{"formula": "ordered Zr0.6Ti0.4N", "sg": "I4/mmm, tetragonal", "case": "(001) surface plane, 11.1 Å thick", "xc": "HSE06 hybrid DFT", "theoretical band gap [eV]": 0.00}
{"formula": "Sc2Te3", "sg": "C2/m, monoclinic", "case": "(010) surface plane, 6.1 Å thick", "xc": "HSEsol", "theoretical smallest direct gap [eV]": 1.407}
{"formula": "Pd7Cu4In", "sg": "P-1, triclinic", "case": "(001) surface plane, 6.6 Å thick", "xc": "HSE06 hybrid DFT", "work function [eV]": 4.84}
{"formula": "BaIrO3", "sg": "P63mc", "case": "(10-10) surface, 4.9 Å film", "xc": "r2SCAN meta-GGA", "work function [eV]": 2.62}
{"formula": "YScPd4Sn2", "sg": "R-3m", "xc": "r2SCAN meta-GGA", "density of states within about 0.4 eV of the Fermi level [states/eV per atom]": 0.460}
{"formula": "Ta5V2C7", "sg": "R-3m", "case": "W substituting for Ta (site 3 of 3), 20% W", "xc": "DFT-LDA", "density of states within about 0.4 eV of the Fermi level [states/eV per atom]": 0.430}
{"formula": "Zn2HfO4", "sg": "Pbam, orthorhombic", "xc": "DFT-LDA", "remark": "doubtful: it includes the strain energy of another functional's geometry", "formation energy [eV/atom]": -2.53}
{"formula": "Ba2AuP", "case": "(110)-cut slab, around 8 Å in thickness, indices relative to the ordered structure's axes", "xc": "PBEsol+D3", "electron affinity [eV]": 2.70}
{"formula": "ordered Mg0.2Cd0.6Hg0.2Te", "sg": "Cm, monoclinic", "xc": "DFT (PBEsol)", "formation energy [eV/atom]": -0.42}
{"formula": "TaW6", "sg": "R-3, rhombohedral", "case": "(10-10) surface plane, 6.8 Å thick", "xc": "DFT (PBEsol)", "surface energy [J/m2]": 3.79}
{"formula": "KGeVCl6", "sg": "P312", "xc": "sX-LDA", "largest spin moment on one atom [μB]": 2.001}
{"formula": "KIO3", "sg": "R3c", "case": "Ba substituting for K, 1 in 8", "xc": "DFT (PBEsol)", "theoretical widest gap near the Fermi level [eV]": 2.085, "theoretical gap between filled and empty levels [eV]": 0.000, "measured": "undoped KIO3 (P1): optical gap = 4.02 eV (single crystal, 298 K, optical absorption edge)"}
{"formula": "Ag3InTiSe4", "sg": "P-43m, cubic", "xc": "DFT (PBEsol)", "Poisson's ratio (Hill average)": 0.438}
{"formula": "ScPdP", "sg": "P31m", "case": "Ag substituting for Pd, 1 in 9", "xc": "HISS", "remark": "doubtful: the average over energy may be far from the value at the Fermi level itself, and can even change the other way", "density of states within about 0.4 eV of the Fermi level [states/eV per atom]": 0.137}
{"formula": "Sr3Ca4", "sg": "I4/mmm, tetragonal", "case": "neutral Ca monovacancy (VCa) (next to 8 Ca and 6 Sr), supercell size: 35 atoms, chemical potential limit: Ca-rich", "xc": "DFT (PBEsol)", "formation energy [eV]": 0.77}
{"formula": "Ba3MoO6", "sg": "C2/m, monoclinic", "xc": "BEEF-vdW", "remark": "doubtful: it includes the strain energy of another functional's geometry", "formation energy [eV/atom]": -2.65}
{"formula": "Ca2Cu3", "sg": "P-3m1, trigonal", "case": "(11-20) surface plane, 8.2 Å thick", "xc": "HSE06 hybrid DFT", "density of states within about 0.2 eV of the Fermi level [states/eV per atom]": 0.466}
{"formula": "BaCuCrTe3", "sg": "P2_1/m, monoclinic", "case": "(010) surface plane, 8.4 Å thick", "xc": "r2SCAN meta-GGA", "mean distance to the nearest neighbour [Å]": 2.720, "distance between the film's outermost nuclei [Å]": 7.223, "shortest distance between two atoms [Å]": 2.503}
{"formula": "Y2ZnGa3", "sg": "P3m1", "case": "(11-20) surface, 8.7 Å film", "xc": "r2SCAN meta-GGA", "work function [eV]": 4.11}
{"formula": "MgYAuAg", "case": "(110)-cut slab, ≈7-Å-thick layer", "xc": "TM", "theoretical band gap [eV]": 0.00}
{"formula": "MnPSe4", "sg": "C2/m", "case": "sheet, 2 layers", "xc": "HSE06 hybrid DFT", "theoretical band gap [eV]": 0.00}
{"formula": "KLiZnTe2", "sg": "I-4m2", "xc": "PET-OMat-S (machine-learned potential)", "elastic constant C44 [GPa]": 3.85, "Poisson's ratio (Hill average)": 0.320, "longitudinal speed of sound in a polycrystal [km/s]": 2.726, "transverse speed of sound in a polycrystal [km/s]": 1.402, "elastic Debye temperature [K]": 151.4}
{"formula": "HfN", "sg": "P63/mmc", "case": "(10-10) surface, 5.4 Å film", "xc": "rev-vdW-DF2", "remark": "doubtful: it includes the strain energy of another functional's geometry", "surface energy [J/m2]": 2.39}
{"formula": "TiTaW", "sg": "P3m1, trigonal", "case": "(11-20) surface plane, 11.3 Å thick", "xc": "HSE12s", "theoretical band gap [eV]": 0.00}